Computed values

We ran DFT-PBEsol on the Bi_Pb defect (next to 3 S and 3 Se) in Pb3S2Se [No. 12] (with 16.7% bismuth) and found that its computed gap between filled and empty levels is 0.000 eV.
We ran DFT-PBEsol on the As_S defect in galena (PbS) [No. 225] (1 out of 16) and found that its computed gap between filled and empty levels is 0.000 eV.
We ran DFT-HSE06 on the Zn_Mn defect in gamma-HMnO2 [No. 14] (with 25% zinc) (remark: not the ground state) and found that its computed gap between filled and empty levels is 0.323 eV, its net spin moment of the cell is 11 μB and its largest spin moment on one atom is 3.878 μB.
When the Vac_Ge (q = 0) defect in alpha-quartz GeO2 [No. 152] (27-atom host supercell) is calculated with HSE06@PBE, the computed gap between filled and empty levels is 2.115 eV, the net spin moment of the cell is 4 μB and the largest spin moment on one atom is 0.615 μB.
When the Cd_Al defect in AlAsGaSb [No. 156] (1 out of 9) is calculated with DFT-r2SCAN, the computed gap between filled and empty levels is 0.000 eV.
When Ge substituting for Si in SrSi2 [P4332] (1 in 16) is calculated with LAK, the computed gap between filled and empty levels is 0.109 eV.
We ran DFT-PBE on the P_Si defect (site 4 of 4) in Ge7Si4Sn [No. 8] (with 25% phosphorus) and found that its computed gap between filled and empty levels is 0.000 eV.
We ran HSE06@PBE on the Vac_Si (q = 0) defect (site 5 of 7) in C8Si7Sn [No. 6] (32-atom host supercell) and found that its computed gap between filled and empty levels is 1.194 eV.